Computed values

| Crystal | System | Method | Remark | Surface segregation energy from the fifth atomic layer to an adatom-bearing site (negative if favourable) [eV] | Segregation energy from the fifth atomic layer to a threefold site in the top atomic layer (negative if favorable) [eV] | Segregation energy, E(atomic layer 3) − E(atomic layer 5) [eV] |
|---|---|---|---|---|---|---|
| clean InN(0001) surface with indium adatoms in a (2×2) arrangement | neutral Be atom on In's site, 1.30 nm² surface cell | HSE06-D3(BJ)//r2SCAN+rVV10 | r2SCAN+rVV10 missed its lab check; the polar slab has an unscreened field; the reference's carrier lies at the surface, so it depends on that one's depth | -1.11 | -0.96 | -0.18 |